A Ta substitutional on Mg (Ta$_{\mathrm{Mg}}$) in cubic MgZn$_7$Se$_8$ [F$\bar{4}$3m, No. 216] (alloy with an ordered atomic arrangement) was studied in r2SCAN with HSE06 band edges (remark: spin-orbit coupling matters here, and is left out; less sure for a partly filled d or f shell; an unsure finite-size correction; the host's gap may be too narrow), where its (2+/3+) level relative to the valence band maximum equals 0.61 eV and its (2+/3+) level's depth below the conduction band minimum equals 1.88 eV.
Within DFT-HSE06, a N–Sn defect pair (N$_{\mathrm{Ge}}$–Sn$_{\mathrm{Ge}}$) in diamond-cubic Ge (spin state with total moment 0 μB for defect charge +1 and 1 μB for defect charge 0) is found to have a (0/+) level relative to the valence band maximum of 0.35 eV and a (0/+) level's depth below the conduction band minimum of 0.44 eV.
A Se substitutional on O (Se$_{\mathrm{O}}$) in MgAl$_2$O$_4$ spinel was studied in G₀W₀@r2SCAN + r2SCAN relaxation energies (remark: the host's gap may be too narrow; not converged with the cell's size; not checked against measurements), where its (0/+) level relative to the valence band maximum equals 2.81 eV.
A Na substitutional on Ga (Na$_{\mathrm{Ga}}$) in cubic Ga$_3$AlP$_4$ [P$\bar{4}$3m, No. 215] (alloy with an ordered atomic arrangement) was studied in r2SCAN with HSE06 band edges + a polaron self-interaction correction (remark: may be too deep; a charge may not be stable), where its (2−/−) level relative to the valence band maximum equals 0.87 eV and its (2−/−) level's depth below the conduction band minimum equals 1.42 eV.
A Te–vacancy defect pair (Te$_{\mathrm{As}}$–V$_{\mathrm{Ga}}$) in CuAu-type InGaAs$_2$ (ordered alloy, ground-state structure in each charge state) was studied in DD-r2SCAN (remark: not checked against measurements), where its (2−/−) level relative to the valence band maximum equals 0.36 eV, its d(E$_T$ − E$_V$)/dp, -1/-2 level equals -9 meV/GPa and its linear pressure coefficient of E$_{CBM}$ − ε(-1/-2) equals 109 meV/GPa.
Within DFT-HSE06, a Mo–vacancy defect pair (Mo$_{\mathrm{In}}$–V$_{\mathrm{In}}$) in bixbyite In$_2$O$_3$ (on In bonded to 6 O at 2.18 Å on average and In bonded to 6 O at 2.19 Å on average, magnetization 1 μB per cell at charge +1 and 0 μB per cell at charge 0) (remark: one charge is never the lowest (negative U)) is found to have a (0/+) level relative to the valence band maximum of 1.04 eV and a (0/+) level's depth below the conduction band minimum of 1.57 eV.
Within dielectric-dependent range-separated hybrid r2SCAN, interstitial W inside the layer in free-standing monolayer 2H-MoS2 (remark: the same atoms are lower as another defect; a charge is only barely stable; such values missed their lab check) is found to have a (−/0) level relative to the valence band maximum of 2.61 eV, a (−/0) level's depth below the conduction band minimum of 0.14 eV and a (0/-1) charge transition level relative to the vacuum level of -4.04 eV.
Within DFT-HSE06, Mg on Al's site in InAl3As4 [P-43m] (an ordered alloy) (remark: may be too deep; not checked against measurements) is found to have a (−/0) level relative to the valence band maximum of 0.23 eV and a (−/0) level's depth below the conduction band minimum of 1.92 eV.
Within DFT-HSE06, Al adatom (on Se face) on free-standing Janus 2H-MoSSe monolayer (remark: such values missed their lab check) is found to have a (0/+) level relative to the valence band maximum of 1.52 eV, a (0/+) level's depth below the conduction band minimum of 0.59 eV, a (+1/0) charge transition level relative to the vacuum level of -4.55 eV, a (−/0) level relative to the valence band maximum of 2.29 eV, a (−/0) level's depth below the conduction band minimum of -0.19 eV and a (0/-1) charge transition level relative to the vacuum level of -3.77 eV.
A vanadium substitutional on Ga in zinc-blende GaSb [F$\bar{4}$3m, No. 216] was studied in r2SCAN+rVV10 with HSE06 band edges (remark: an unsure finite-size correction; spin-orbit coupling matters here, and is left out; less sure for a partly filled d or f shell; a charge may not be stable; this method missed its lab check), where its (−/0) level relative to the valence band maximum equals 0.78 eV and its (−/0) level's depth below the conduction band minimum equals 0.10 eV.
Within DD-r2SCAN, an Al–B defect pair (Al$_{\mathrm{Si}}$–B$_{\mathrm{Si}}$) in beta-Si$_3$N$_4$ (charge-state-specific ground-state geometry) (remark: its two charges lie on unlike sites or axes; not checked against measurements) is found to have a (−/0) level relative to the valence band maximum of 1.32 eV, a d(E$_T$ − E$_V$)/dp, 0/-1 level of -10 meV/GPa and a linear pressure coefficient of E$_{CBM}$ − ε(0/-1) of 24 meV/GPa.
Within rev-vdW-DF2, Cr adatom defect on a suspended 1T-SnS$_2$ monolayer (remark: the adatom has sunk in, nearly as a split interstitial; such values missed their lab check) is found to have a (0/+) level relative to the valence band maximum of 0.82 eV, a (0/+) level's depth below the conduction band minimum of 0.67 eV and a (+1/0) charge transition level relative to the vacuum level of -6.13 eV.
A Na–Na defect pair (Na$_{\mathrm{Ca}}$–Na$_{\mathrm{Ca}}$) in cubic CaF$_2$ (charge-state-specific ground-state geometry) was studied in DD-r2SCAN (remark: the spin is unsure; not checked against measurements), where its (0/+) level relative to the valence band maximum equals 2.64 eV, its d(E$_T$ − E$_V$)/dp, +1/0 level equals -14 meV/GPa and its linear pressure coefficient of E$_{CBM}$ − ε(+1/0) equals 85 meV/GPa.
Pt on Ge's site in alpha-quartz GeO2 [P3121] was studied in G₀W₀@r2SCAN + r2SCAN relaxation energies (remark: spin-orbit coupling matters here, and is left out; less sure for a partly filled d or f shell; the host's gap may be too narrow; not converged with the cell's size; not checked against measurements), where its (2−/−) level relative to the valence band maximum equals 5.58 eV.
A B–vacancy defect pair (B$_{\mathrm{C}}$–V$_{\mathrm{C}}$) in diamond (C) (spin state with total moment 1 μB for defect charge -2 and 0 μB for defect charge -3) was studied in DFT-HSE06 (remark: the pair isn't bound at some charges; an unsure charge correction), where its (3−/2−) level relative to the valence band maximum equals 5.13 eV and its (3−/2−) level's depth below the conduction band minimum equals 0.17 eV.
Within HISS, an As vacancy (V$_{\mathrm{As}}$) in zinc-blende AlAs (spin state with total moment 0 μB for defect charge +1 and 1 μB for defect charge 0) (remark: one charge is never the lowest (negative U); this method missed its lab check) is found to have a (0/+) level relative to the valence band maximum of 1.69 eV and a (0/+) level's depth below the conduction band minimum of 0.69 eV.
Within DFT-r2SCAN, an In–vacancy defect pair (In$_{\mathrm{Zn}}$–V$_{\mathrm{Zn}}$) in wurtzite ZnO [P6$_3$mc, No. 186] (spin state with total moment 2 μB for defect charge +1 and 1 μB for defect charge 0) (remark: one charge would lose its carrier to a band; depends on the cell's size; this method missed its lab check) is found to have a (0/+) level relative to the valence band maximum of -0.13 eV and a (0/+) level's depth below the conduction band minimum of 1.39 eV.
The Si interstitial (Si$_{\mathrm{i}}$) in rock-salt PbS was studied in r2SCAN+rVV10 with HSE06 band edges (remark: a lower state may be missing; spin-orbit coupling matters here, and is left out; this method missed its lab check), where its (2+/4+) level relative to the valence band maximum equals 0.56 eV and its (2+/4+) level's depth below the conduction band minimum equals 0.24 eV.
Within DD-r2SCAN, La on Al's site next to Zr on Al's site in alpha-Al2O3 [R-3c] (in its lowest form at each charge) (remark: its two charges lie on unlike sites or axes; not checked against measurements) is found to have a (−/0) level relative to the valence band maximum of 8.24 eV, a d(E$_T$ − E$_V$)/dp, 0/-1 level of 20 meV/GPa and a linear pressure coefficient of E$_{CBM}$ − ε(0/-1) of 31 meV/GPa.
Within DD-RSH-CAM, a Pd substitutional on Ta (Pd$_{\mathrm{Ta}}$) in B-Ta$_2$O$_5$ [C2/c, No. 15] (remark: less sure for a partly filled d or f shell; a charge may not be stable) is found to have a (2−/−) level relative to the valence band maximum of 2.79 eV, a (2−/−) level's depth below the conduction band minimum of 2.85 eV, a (3−/2−) level relative to the valence band maximum of 3.02 eV and a (3−/2−) level's depth below the conduction band minimum of 2.62 eV.
Within G₀W₀@r2SCAN + r2SCAN relaxation energies, the Ag interstitial (Ag$_{\mathrm{i}}$) in YAG (Y$_3$Al$_5$O$_{12}$) (remark: a lower state may be missing; less sure for a partly filled d or f shell; the host's gap may be too narrow; not converged with the cell's size; not checked against measurements) is found to have a (+/2+) level relative to the valence band maximum of 1.62 eV.
A N–Y defect pair (N$_{\mathrm{O}}$–Y$_{\mathrm{Hf}}$) in zircon-type HfSiO$_4$ (charge-state-specific ground-state geometry) was studied in DD-r2SCAN (remark: the pair may not be bound; not checked against measurements), where its (2−/−) level relative to the valence band maximum equals 4.03 eV, its d(E$_T$ − E$_V$)/dp, -1/-2 level equals 8 meV/GPa and its linear pressure coefficient of E$_{CBM}$ − ε(-1/-2) equals 16 meV/GPa.
Within DFT-r2SCAN, interstitial Zn in amorphous MgSiO$_3$ (ground-state site in each structural model, averaged over models) (remark: not checked against measurements; a learned potential made the glass) is found to have a (0/2+) level relative to the valence band maximum of 2.97 eV.
Within DFT-r2SCAN, Tc on Si's site in alpha-quartz SiO2 [P3221] (net spin 2 μB at charge +1 and 1 μB at charge 0) (remark: the spin is unsure; this method missed its lab check) is found to have a (0/+) level relative to the valence band maximum of 2.82 eV and a (0/+) level's depth below the conduction band minimum of 3.79 eV.
A Sr substitutional on Si (Sr$_{\mathrm{Si}}$) in orthorhombic Si$_2$CN$_4$ [Aea2, No. 41] was studied in r2SCAN with HSE06 band edges + a polaron self-interaction correction (remark: the host's gap may be too narrow), where its (2−/−) level relative to the valence band maximum equals 2.44 eV and its (2−/−) level's depth below the conduction band minimum equals 3.33 eV.
Within DFT-r2SCAN, a Mo substitutional on Sn (Mo$_{\mathrm{Sn}}$) in cassiterite (SnO$_2$) (spin state with total moment 1 μB for defect charge +1 and 2 μB for defect charge 0) (remark: one charge would lose its carrier to a band; this method missed its lab check) is found to have a (0/+) level relative to the valence band maximum of 2.01 eV and a (0/+) level's depth below the conduction band minimum of -0.24 eV.
Within DFT-HSE06, a B substitutional on Sb (B$_{\mathrm{Sb}}$) in tetragonal Al$_2$SbAs [P$\bar{4}$m2, No. 115] (alloy with an ordered atomic arrangement) (remark: not converged with the cell's size; spin-orbit coupling matters here, and is left out; may be too deep) is found to have a (−/0) level relative to the valence band maximum of 0.00 eV, a (−/0) level's depth below the conduction band minimum of 1.34 eV, a (2−/−) level relative to the valence band maximum of 0.52 eV and a (2−/−) level's depth below the conduction band minimum of 0.82 eV.
Within DD-r2SCAN, Hg on Ti's site in tetragonal SrTiO3 [I4/mcm] (net spin 0 μB at charge 0 and 1 μB at charge -1, in a metastable form at charge 0) (remark: one charge is never the lowest (negative U); depends on the cell's size; may include a distortion of the host itself) is found to have a (−/0) level relative to the valence band maximum of 1.18 eV and a (−/0) level's depth below the conduction band minimum of 2.58 eV.
Within DD-RSH-CAM, the Pt interstitial (Pt$_{\mathrm{i}}$) in cubic GaAl$_3$P$_4$ [P$\bar{4}$3m, No. 215] (alloy with an ordered atomic arrangement) (remark: a lower state may be missing; spin-orbit coupling matters here, and is left out; less sure for a partly filled d or f shell; a charge may not be stable; this method missed its lab check) is found to have a (+/2+) level relative to the valence band maximum of 0.15 eV and a (+/2+) level's depth below the conduction band minimum of 2.31 eV.
amorphous SiO$_2$ (densified) containing one interstitial Co atom (ground-state site in each structural model, averaged over models) was studied in DFT-r2SCAN (remark: not checked against measurements; the glass is a bond-switching model), where its (+/2+) level relative to the valence band maximum equals 2.14 eV, its (0/+) level relative to the valence band maximum equals 3.89 eV and its (−/0) level relative to the valence band maximum equals 4.79 eV.
Within dielectric-dependent range-separated hybrid r2SCAN, the intralayer interstitial B_i in unsupported monolayer InSe (remark: the same atoms are lower as another defect; such values missed their lab check) is found to have a (0/+) level relative to the valence band maximum of 1.72 eV, a (0/+) level's depth below the conduction band minimum of 1.46 eV, a (+1/0) charge transition level relative to the vacuum level of -5.22 eV, a (−/0) level relative to the valence band maximum of 2.26 eV, a (−/0) level's depth below the conduction band minimum of 0.91 eV and a (0/-1) charge transition level relative to the vacuum level of -4.68 eV.
Within DFT-HSE06, the Pd interstitial (Pd$_{\mathrm{i}}$) in tetragonal InAlP$_2$ [P$\bar{4}$m2, No. 115] (remark: a lower state may be missing; less sure for a partly filled d or f shell; a charge may not be stable; this method missed its lab check) is found to have a (0/+) level relative to the valence band maximum of 0.10 eV and a (0/+) level's depth below the conduction band minimum of 2.16 eV.